the gas-phase dissociative electron attachment e⁻ + NiF(dmamp) → NiF + dmamp⁻, dmamp: 1-dimethylamino-2-methyl-2-propoxo by PBE0-D3(BJ)//ωB97X-D3(BJ) (remark: not checked against measurements) => thermochemical threshold energy at 0 K 2.80 eV
gas-phase dissociative ionization e⁻ + GeMe3(OSiMe3) → GeMe2(OSiMe3) + CH3⁺ + 2 e⁻ by ωB97M-V//ωB97X-D3(BJ) (remark: not checked against measurements) => thermochemical threshold energy at 0 K 13.18 eV
gas-phase ion-pair dissociation e⁻ + GeF$_{2}$(NH$_{2}$)$_{2}$ → GeF(NH$_{2}$)$_{2}$⁺ + F⁻ + e⁻ by PBE0-D3(BJ)//ωB97X-D3(BJ) (remark: not checked against measurements) => thermochemical threshold energy at 0 K 9.29 eV
the gas-phase ion-pair formation e⁻ + RuCp(SiH3)(CO) → Ru(SiH3)(CO)⁺ (rearranged) + Cp⁻ + e⁻ by r2SCAN-D4//ωB97X-D3(BJ) (remark: not checked against measurements) => thermochemical threshold energy at 0 K 9.57 eV
gas-phase dissociative ionization e⁻ + HfCl3(OEt) → HfCl2(OEt)⁺ + Cl + 2 e⁻ by r2SCAN-D4//ωB97X-D3(BJ) (remark: not checked against measurements) => thermochemical threshold energy at 0 K 12.33 eV
the gas-phase dissociative electron attachment e⁻ + SnH2Cl → SnH2 + Cl⁻ by r2SCAN-D4//ωB97X-D3(BJ) (remark: not checked against measurements) => thermochemical threshold energy at 0 K -0.53 eV
gas-phase dissociative ionization e⁻ + BMe2(O2CH) → BMe(O2CH) + CH3⁺ + 2 e⁻ by r2SCAN-D4//ωB97X-D3(BJ) (remark: not checked against measurements) => thermochemical threshold energy at 0 K 13.32 eV
C⁻ production from gas-phase CCl by electron attachment with Cl atom loss by ωB97M-V//ωB97X-D3(BJ) (remark: not checked against measurements) => thermochemical threshold energy at 0 K 2.86 eV
dissociative electron ionisation of an isolated Ti(O)H$_{2}$ molecule giving neutral TiH$_{2}$, O⁺ and 2 outgoing electrons by B2GP-PLYP-D3(BJ)//ωB97X-D3(BJ) (remark: not checked against measurements) => thermochemical threshold energy at 0 K 20.87 eV
gas-phase dissociative ionization e⁻ + GaMe2(nBu) → GaMe2 + nBu⁺ (rearranged) + 2 e⁻ by PBE0-D3(BJ)//ωB97X-D3(BJ) (remark: not checked against measurements) => thermochemical threshold energy at 0 K 9.97 eV
the gas-phase dissociative electron attachment e⁻ + SiMe(OMe) → Si(OMe)⁻ + CH3 by B2GP-PLYP-D3(BJ)//ωB97X-D3(BJ) (remark: not checked against measurements) => thermochemical threshold energy at 0 K 2.68 eV
the gas-phase dissociative electron attachment e⁻ + Sn(acac)2 → Sn(acac)⁻ + acac, acac: acetylacetonato by B2GP-PLYP-D3(BJ)//ωB97X-D3(BJ) (remark: not checked against measurements; a ground state's spin is unsure) => thermochemical threshold energy at 0 K 3.37 eV